a-InGaZnO<sub>4</sub>, O atom (bonded to 1 Ga and 3 Zn at 1.86 to 2.03 Å), undefected host, quenched structure no. 7 / HSE06 on r2SCAN geometries (remark: such values missed their lab check; a learned potential made the glass) / electric quadrupole coupling constant C_Q of the O-17 nucleus -2.80 MHz